DFT results

Calculations on the reaction HCOOH* → COOH* + H* on Mo(110) precovered with 6.2 O per nm² (1.12 nm² cell) with r²SCAN+rVV10//rev-vdW-DF2 (remark: the same calculation in rev-vdW-DF2 missed its lab check on clean surfaces' barriers; the layer rearranges into a higher form than its reference, and a lower one may exist; the barrier may be too high, as the path starts above the reactants' lowest state) yield an intrinsic activation energy of the surface step, from the adsorbed reactant of 0.39 eV.

Calculations on the dissociation step *CCHCHCCHC → *CCHCHC + *CHC on the (0001) facet of Ru with r²SCAN+rVV10//rev-vdW-DF2 (remark: the same calculation in rev-vdW-DF2 missed its lab check) yield an intrinsic activation energy of the surface step, from the adsorbed reactant of 1.12 eV.